* PtCu2Al2 (P3m1), neutral Pt vacancy, 30-atom cell, from the pure elements: r²SCAN+SOC (remark: doubtful: it includes the strain energy of another functional's geometry) formation energy 3.12 eV
* Sr$_{4}$HfCoO$_{8}$ (Cmmm, orthorhombic): vdW-DF-C09 largest spin moment on one atom 0.727 μB
* La$_{2}$RuIr$_{3}$(10$\bar{1}$0) surface (P6$_{3}$/mmc, hexagonal), thickness t = 14.1 Å: PET-OMat-S (machine-learned potential) surface energy 1.29 J/m2
* ordered InSe$_{0.75}$S$_{0.25}$ (P2/m, monoclinic), two-dimensional (2D) nanosheet, 2-layer slab: r²SCAN+rVV10 mean electron effective mass 0.19 m_e
* Ba2PtSi (R3m), (11-20) surface, 8.6 Å film: r2SCAN surface energy 0.55 J/m2
* La$_{2}$AuZn$_{4}$Al$_{3}$ (P$\bar{4}$m2, tetragonal), neutral La antisite on the Al site (4-fold site), 30-site supercell, all Δμ = 0 relative to the elemental phases: r²SCAN+SOC (remark: doubtful: it includes the strain energy of another functional's geometry) formation energy 0.95 eV
* VCrMnGe (F$\bar{4}$3m, cubic): r2SCAN (remark: doubtful) density of states within about 0.4 eV of the Fermi level 0.505 states/eV per atom, spin polarisation near the Fermi level -86.31 %, largest spin moment on one atom 1.797 μB
* TaNb$_{2}$MoCo$_{12}$ (I4mm, tetragonal), neutral Mo antisite on the Nb site (site 1 of 2), 32-site supercell, all Δμ = 0 relative to the elemental phases: HSE06 (remark: doubtful: it includes the strain energy of another functional's geometry) formation energy 1.42 eV